Simulation summary

Sc-doped InGaZnO4 (R3m, 6.25% of Ga sites, 7.7×10²⁰ cm⁻³), crystal with Ga and Zn in separate layers, periodic array of neutral dopants, at the undoped r2SCAN lattice, no spin-orbit coupling / r²SCAN (remark: the same calculation in HSE06 missed its lab check) / theoretical doping-induced change in the separation of the host-like conduction and valence band edges 0.077 eV
BP:Be (F-43m, [Be] = 2.7×10²¹ cm⁻³, 6.25% of the B sublattice), periodic array of neutral dopants, at the undoped r2SCAN lattice, no spin-orbit coupling / TASK on r2SCAN geometries (remark: the same calculation in HSE06 missed its lab check) / theoretical doping-induced change in the separation of the host-like conduction and valence band edges -0.091 eV
bulk AlSb (F-43m) in which 3.12% of the antimony sites are occupied by carbon (impurity density 5.4×10²⁰ cm⁻³), periodic array of neutral dopants, at the undoped r2SCAN+rVV10 lattice, no spin-orbit coupling / TASK on r2SCAN geometries (remark: the same calculation in HSE06 missed its lab check) / theoretical doping-induced change in the separation of the host-like conduction and valence band edges -0.053 eV
cubic SrTiO3:Sb (Pm-3m) with Sb_Ti on 3.7% of Ti sites, 6.2×10²⁰ cm⁻³, periodic array of neutral dopants, at the undoped r2SCAN lattice, no spin-orbit coupling / TASK on r2SCAN geometries (remark: the same calculation in HSE06 missed its lab check; forms that distort the whole host were lower) / theoretical doping-induced change in the separation of the host-like conduction and valence band edges 0.117 eV
GaP (F-43m) with S on 3.12% of the P sites (7.7×10²⁰ cm⁻³), periodic array of neutral dopants, at the undoped r2SCAN lattice, no spin-orbit coupling / HSE06 on r2SCAN geometries (remark: this method missed its lab check) / theoretical doping-induced change in the separation of the host-like conduction and valence band edges -0.017 eV
bulk ZnTe (F-43m) in which 1.56% of the tellurium sites are occupied by arsenic (impurity density 2.8×10²⁰ cm⁻³), periodic array of neutral dopants, at the undoped r2SCAN+rVV10 lattice, no spin-orbit coupling / LAK on r2SCAN geometries (remark: the same calculation in HSE06 missed its lab check) / theoretical doping-induced change in the separation of the host-like conduction and valence band edges -0.041 eV
BP:Te (F-43m, [Te] = 2.7×10²¹ cm⁻³, 6.25% of the P sublattice), periodic array of neutral dopants, at the undoped r2SCAN lattice, no spin-orbit coupling / r²SCAN (remark: the same calculation in HSE06 missed its lab check) / theoretical doping-induced change in the separation of the host-like conduction and valence band edges -0.085 eV
BP:O (F-43m, [O] = 1.3×10²¹ cm⁻³, 3.12% of the P sublattice), periodic array of neutral dopants, at the undoped r2SCAN lattice, site symmetry 3m, no spin-orbit coupling / TASK on r2SCAN geometries (remark: not checked against measurements; other states lie between the host-like edges) / theoretical doping-induced change in the separation of the host-like conduction and valence band edges 0.221 eV
BAs (F-43m) with Te on 6.25% of the As sites (2.3×10²¹ cm⁻³), periodic array of neutral dopants, at the undoped r2SCAN lattice, no spin-orbit coupling / r²SCAN (remark: the same calculation in HSE06 missed its lab check) / theoretical doping-induced change in the separation of the host-like conduction and valence band edges -0.066 eV
Si-doped AlN (P63mc, 2.78% of Al sites substituted, 1.3×10²¹ cm⁻³), periodic array of neutral dopants, at the undoped r2SCAN lattice, site symmetry m, no spin-orbit coupling / TASK on r2SCAN geometries (remark: not checked against measurements; another form is close in energy, and other methods may prefer it; other states lie between the host-like edges) / theoretical doping-induced change in the separation of the host-like conduction and valence band edges -0.012 eV
ZnTe:N (F-43m, [N] = 1.1×10²¹ cm⁻³, 6.25% of the Te sublattice), periodic array of neutral dopants, at the undoped r2SCAN+rVV10 lattice, no spin-orbit coupling / LAK on r2SCAN geometries (remark: the same calculation in HSE06 missed its lab check) / theoretical doping-induced change in the separation of the host-like conduction and valence band edges -0.615 eV
GaSb (F-43m) with Sn on 3.12% of the Ga sites (5.5×10²⁰ cm⁻³), periodic array of neutral dopants, at the undoped r2SCAN+rVV10 lattice, no spin-orbit coupling / LAK on r2SCAN geometries (remark: the same calculation in HSE06 missed its lab check) / theoretical doping-induced change in the separation of the host-like conduction and valence band edges -0.014 eV